Computed values

Ba7Sb3N2 [I4/mmm] by PET-MAD-S 1.6 (machine-learned potential) => polycrystalline shear modulus in the Voigt-Reuss-Hill approximation 18.54 GPa, isotropic Young's modulus in the Voigt–Reuss–Hill (VRH) scheme 47.70 GPa, elastic modulus C11 59.64 GPa, elastic modulus C12 25.34 GPa, elastic modulus C13 25.98 GPa, elastic modulus C33 61.07 GPa
Hf3VCo2Ge3 [Amm2] by HSE12s+SOC => electronic DOS in a window of about ±0.2 eV centered on the Fermi energy 0.299 states/eV per atom
CrMnPt4Al2 [P4/mmm] by r²SCAN (remark: not the ground state) => bulk modulus K 194 GPa
LaNaSeSO8 [P3m1] by PBEsol => heat of formation -1.83 eV atom⁻¹